Computed values

BCl3(ads) on clean Cu(100), 0.99 intact molecules per nm²; vdW-DF2; shortest bond from adsorbate B to surface Cu: 2.35 Å